Calculations on a (110) film of ErPd2Sn (about 9 Å thick, with La for the outermost Er) with GGA-PBEsol yield a maximum spin magnetic moment on a single atom of 2.556 μ_B.

Calculations on the (001) surface of TaPd2 [I4/mmm] (16.7 Å film) with r²SCAN yield a density of states within about 0.2 eV of the Fermi energy of 0.549 states/eV per atom.

Calculations on Si substituting for Ge in Y8GaGe3Te4 [R-3m] (1 in 6) with r²SCAN yield a substitution energy E_sub of 0.47 eV.

With HSE, we obtain for the (100) surface of Hg3Zn2Te5 [C2] (20.0 Å film) a calculated E_gap of 1.35 eV.

Calculations on a neutral Ge-on-Se antisite (Ge_Se) (site 3 of 3) in Sn2Ge3S2Se3 [Cm, monoclinic] (30 atoms per supercell, pure elements as reference) with r²SCAN (remark: doubtful: it includes the strain energy of another functional's geometry) yield a formation enthalpy of 1.58 eV.

Calculations on the (100) SrRhCoSi2 surface [I-4m2, tetragonal] (t_film = 4.0 Å) with DFT-LDA yield a workfunction of 4.01 eV.

Calculations on the (001) NaIn2I3 surface [Immm, orthorhombic] (t_film = 14.3 Å) with GGA-PBEsol yield an EA of 3.25 eV.

With SevenNet-0 (machine-learned potential), we obtain for a P-on-Sn substitution (P_Sn) (next to 2 Ge and 2 Sn) in SnGe3 [P-1, triclinic] (1/8 substitution) a substitution energy E_sub of 0.00 eV.